clean (111) surface of iridium, C atom (bonded to 3 C) of intact adsorbed (1,5-cyclooctadiene)(ethylcyclopentadienyl)iridium, surface coverage 0.63 nm⁻²
functional: RPBE ΔSCF on r2SCAN+rVV10 geometries
remark: not checked against measurements; partly dissociated, with a bond stretched by over 18%; a charge-transfer final state, so the main line may lie higher
core-level C 1s binding-energy shift (relative to C bonded to 3 C and Ir in gaseous Ir(EtCp)(cod), after adding the adsorbate-free surface's work function): -1.43 eV

amorphous InGaZnO_x (In/Ga/Zn molar ratio 4/1/1), In atom (bonded to 5 O; 3.77 Å from the defect) at an O vacancy with one H 2.9 Å away (charge -1; as H on metal; the missing O was bonded to 3 In and 1 Zn; the metals nearest to the vacant site are In at 1.9 Å, In at 2.1 Å, Zn at 2.2 Å, In at 2.2 Å and In at 3.6 Å)
functional: LAK on r2SCAN geometries
remark: such values missed their lab check, which had only other elements; a learned potential made the glass; it may ionize in a larger cell; metals trap two of the electrons, and in HSE06 such forms are almost never as stable as charge +1; the sign means little, as η is near 1
¹¹⁵In quadrupolar coupling constant C_Q: -184 MHz